DFT results

DFT (r2SCAN) predicts that orthorhombic Cs₃FrI₄ (Cmmm, #65) has an atomic volume of 59.9 Å^3/atom. PBEsol+D4+SOC predicts that trigonal GaB₂NP₂ (P3m1, #156) has a m_h* (harmonic average over directions) of 0.381 m₀. hybrid DFT (HSE06) gives MgLu3O (Pm-3m) an atomic volume of 21.0 Å^3/atom. DFT (r2SCAN) predicts that tetragonal FeIrTiGe (I-4m2, #119) has a formation energy of -0.41 eV atom⁻¹.